Simulation summary

| compound | symmetry | method | result |
|---|---|---|---|
| La₂IrGa₈ | P4/mmm, #123 | r2SCAN meta-GGA | nearest-neighbour bond length d(Ir–Ga) 2.57 Å; nearest-neighbour Ga–Ga distance 2.64 Å; nearest-neighbour bond length d(La–Ga) 3.10 Å |
| Co₃S₄ | Fd-3m, #227 | r2SCAN meta-GGA | nearest-neighbour bond length d(Co–S) 2.24 Å |
| Rb₄TeSe | P4/mmm, #123 | r2SCAN+rVV10 | nearest-neighbour bond length d(Rb–Se) 3.50 Å; nearest-neighbour bond length d(Rb–Te) 3.62 Å |
| AgInGe₂O₆ | C2/c, #15 | r2SCAN meta-GGA | nearest-neighbour bond length d(Ge–O) 1.71 Å; nearest-neighbour bond length d(In–O) 2.04 Å; nearest-neighbour bond length d(Ag–O) 2.40 Å |
| Ca2Mg3Al | R-3m | r2SCAN meta-GGA | nearest-neighbour Mg–Mg distance 3.02 Å; nearest-neighbour bond length d(Mg–Al) 3.03 Å; nearest-neighbour bond length d(Ca–Mg) 3.53 Å |
| CaY₃Zr₂N₆ | C2/m, #12 | r2SCAN meta-GGA | nearest-neighbour bond length d(Zr–N) 2.20 Å; nearest-neighbour bond length d(Y–N) 2.35 Å; nearest-neighbour bond length d(Ca–N) 2.44 Å |
| CuGaAl4 | I41/amd | r2SCAN meta-GGA | nearest-neighbour bond length d(Cu–Al) 2.49 Å; nearest-neighbour bond length d(Ga–Al) 2.61 Å |
| Cs₂MgSnS₄ | I-4, #82 | r2SCAN+rVV10 | nearest-neighbour bond length d(Sn–S) 2.40 Å; nearest-neighbour bond length d(Mg–S) 2.44 Å; nearest-neighbour bond length d(Cs–S) 3.40 Å |
| Ti₄Ta₂Si₃C₃ | C2/c, #15 | r2SCAN meta-GGA | nearest-neighbour bond length d(Ti–C) 2.12 Å; nearest-neighbour bond length d(Ta–C) 2.15 Å; nearest-neighbour bond length d(Ti–Si) 2.65 Å |
| Tl3Zn2PdF9 | P-3m1 | r2SCAN meta-GGA | nearest-neighbour bond length d(Zn–F) 2.04 Å; nearest-neighbour bond length d(Pd–F) 2.19 Å; nearest-neighbour bond length d(Tl–F) 2.94 Å |
| Sc₃Ag₈ | C2/m, #12 | r2SCAN meta-GGA | nearest-neighbour Ag–Ag distance 2.88 Å; nearest-neighbour bond length d(Sc–Ag) 2.91 Å |
| La₄Y₅Sc₂ | C2/m, #12 | r2SCAN meta-GGA | nearest-neighbour Sc–Sc distance 3.10 Å; nearest-neighbour bond length d(Y–Sc) 3.27 Å; nearest-neighbour bond length d(La–Sc) 3.37 Å |